DFT results

When ordered Si₀.₆₂₅Ge₀.₃₇₅ (P4̄3m, cubic) is calculated with GFN1-xTB (tight binding), the lowest optical phonon at the zone centre (negative if imaginary) is 79.13 cm⁻¹.

When B2 NiAl (Pm3̄m, cubic) (+1.6% biaxial strain in the (111) plane) is calculated with r2SCAN meta-GGA, the lowest optical phonon at the zone centre (negative if imaginary) is 285.7 cm⁻¹.

When ordered In₀.₅Al₀.₅Sb₀.₇₅As₀.₂₅ (R3m, rhombohedral) (on the lattice of Ga2Al2Sb3As) is calculated with PET-OMAD-S (machine-learned potential), the lowest optical phonon at the zone centre (negative if imaginary) is 20.75 cm⁻¹.

We ran DFT-LDA on θ-CuGa₂ (+4.5% biaxial strain in the (001) plane) and found that its lowest optical phonon at the zone centre (negative if imaginary) is 72.28 cm⁻¹.